DFT results

Within vdW-DF-cx, Sc<sub>3</sub>Ni<sub>2</sub>Ga (P4/mmm) is found to have a density of states within about 0.2 eV of the Fermi energy of 0.668 states/eV per atom.
ZrAgGa<sub>2</sub> (P4/mmm) (pressure: 1.5 GPa) was studied in HSE06 hybrid DFT, where its density of states within about 0.2 eV of the Fermi energy equals 0.273 states/eV per atom and its Fermi velocity averaged over the Fermi surface equals 7.951 10⁵ m/s.